DFT results

the reaction HCOOH* → CHOH* + O* on Mo(321) precovered with 9.0 CO per nm², 1.11 nm² cell by harmonic transition-state theory on RPBE//rev-vdW-DF2 (remark: the layer has a lower arrangement that the search missed; the barrier may be too high, as the path starts above the reactants' lowest state; the layer rearranges into a higher form than its reference, and a lower one may exist; the search may have missed a lower arrangement of the layer; any barrier to entering the layer is left out) => log₁₀ of the reaction probability per gas-surface collision at 300 °C, without blocking by the layer -7.2
elementary step HCOOH(ad) → COOH(ad) + H(ad) on acac-modified Ir(111) (ligand density 1.9 nm⁻²), 1.61 nm² cell, acac: acetylacetonate by harmonic transition-state theory on rev-vdW-DF2 (remark: this method missed its lab check on clean surfaces' barriers; any barrier to entering the layer is left out) => log₁₀ of the reaction probability per gas-surface collision at 300 °C, without blocking by the layer -2.4
surface reaction Rh(CH₂CHCH₂)₃_ads → Rh(CH₂CHCH₂)₂(CH₂CHCH)_ads + H_ads on Rh(111) with 10.2 × 10¹⁴ cm⁻² of preadsorbed O, 1.57 nm² cell by harmonic transition-state theory on r2SCAN+rVV10//rev-vdW-DF2 (remark: the same calculation in rev-vdW-DF2 missed its lab check on clean surfaces' barriers; any barrier to entering the layer is left out; the slab's lower magnetic state isn't used; may be too fast, as any rise to the separated fragments isn't counted) => log₁₀ of the reaction probability per gas-surface collision at 300 °C, without blocking by the layer 0.0
reaction Ru(acac)2(CO)2* → Ru(acac)2(CO)* + CO* on Ru(10-15) precovered with 4.1 CH3 per nm², 1.69 nm² cell, acac: acetylacetonate by harmonic transition-state theory on RPBE//rev-vdW-DF2 (remark: any barrier to entering the layer is left out; may be too fast, as any rise to the separated fragments isn't counted) => log₁₀ of the reaction probability per gas-surface collision at 300 °C, without blocking by the layer -22.7